Simulation summary

Crystal & Space group & Case & Functional & Remark & ⁶⁷Zn isotropic hyperfine interaction A_iso [MHz] & Axial hyperfine parameter b(⁶⁷Zn) (where A∥ = a + 2b) [MHz] \\
\hline
InGaZnO4 (indium gallium zinc oxide) & P2/m, no. 10 & V(O)–V(O) complex, Ga and Zn ordered in rows, charge +1, spin 1/2, on the O site with 3 In and 1 Zn at a mean 2.12 Å and the O site with 3 In and 1 Zn at a mean 2.12 Å, about C2h symmetry, nucleus: Zn with 4 O at 1.93 to 2.17 Å, 3.75 Å from the atom with the most spin, mean of 2 alike & r2SCAN on HSE06 geometries & this charge is never the stable one; the isotropic part lacks core polarization & 18.6 & 2.14 \\
bixbyite diindium trioxide & Ia-3, no. 206 & Zn(In)–Mg(In) complex, charge -1, spin 1/2, on the In site with 6 O at a mean 2.18 Å and the In site with 6 O at a mean 2.19 Å, about C1 symmetry, nucleus: Zn with 5 O at 2.01 to 2.24 Å, part of the defect, 2.67 Å from the atom with the most spin & r2SCAN on HSE06 geometries & this charge is never the stable one; the isotropic part lacks core polarization & -18.3 & 1.80 \\
wurtzite ZnO & P63mc & Pd on Zn's site, charge +2, spin 1, about C3v symmetry, nucleus: Zn with 4 O at 1.94 to 2.01 Å, 3.37 Å from the atom with the most spin, mean of 6 alike & r2SCAN on HSE06 geometries & the isotropic part lacks core polarization & -3.77 & 0.93 \\
GaN (gallium mononitride) & - & Zn(Ga)–Fe(Ga) complex, charge 0, spin 2, about C1 symmetry, nucleus: Zn with 4 N at 1.99 to 2.13 Å, part of the defect, 3.19 Å from the atom with the most spin & HSE & the isotropic part lacks core polarization & 7.19 & -0.54 \\
alpha-aluminum(III) oxide & - & Zn(Al)–Si(Al) complex, charge -1, spin 1/2, about C1 symmetry, nucleus: Zn with 6 O at 1.92 to 2.20 Å, part of the defect, 3.48 Å from the atom with the most spin & HSE & this charge is never the stable one; the isotropic part lacks core polarization & 6.80 & 0.26 \\